{"compound": "Fm-3m NaF(100) on P63/mmc WSe2(0001)", "method": "r2SCAN+rVV10 with HSE06 band edges", "valence band offset of NaF with respect to WSe2 [eV]": -3.46, "conduction band offset of NaF with respect to WSe2 [eV]": 3.96}
{"compound": "orthorhombic InSbS3(001)/cubic strontium oxide (100) interface", "method": "r2SCAN+rVV10 with HSE06 band edges", "valence band offset of InSbS3 with respect to SrO [eV]": -1.05, "conduction band offset of InSbS3 with respect to SrO [eV]": -3.67}
{"compound": "orthorhombic molybdenum trioxide (100)/rhombohedral Ba3As2O8(01-12) interface", "method": "r2SCAN+rVV10 with HSE06 band edges", "valence band offset of MoO3 with respect to Ba3As2O8 [eV]": -1.60, "conduction band offset of MoO3 with respect to Ba3As2O8 [eV]": -4.67}
{"compound": "hexagonal Lu5Ga3", "space_group": "P6_3/mcm", "method": "r2SCAN", "magnetization M [Bohr magnetons per atom]": 0.00}
{"compound": "α-Al(111)/zircon-type calcium chromate (100) junction", "method": "r2SCAN+rVV10", "remark": "this method failed a lab check: work of separation", "work per unit area to separate the interface into two free surfaces [J m-2]": 1.30}
{"compound": "zinc-blende GaAs", "space_group": "F-43m", "method": "HSE06 with spin-orbit coupling where it matters, at 300 K", "hole density-of-states effective mass (HSE06) [m₀]": 0.59}
{"compound": "cubic sodium fluoride (100)/hexagonal InGaO3(10-12) interface", "method": "r2SCAN+rVV10 with HSE06 band edges", "valence band offset of NaF with respect to InGaO3 [eV]": -2.77, "conduction band offset of NaF with respect to InGaO3 [eV]": 2.77}
{"compound": "P31c Ge3N4(10-10) on P4/nmm BaHfN2(001)", "method": "r2SCAN+rVV10 with HSE06 band edges", "valence band offset of Ge3N4 with respect to BaHfN2 [eV]": -1.89, "conduction band offset of Ge3N4 with respect to BaHfN2 [eV]": -0.206}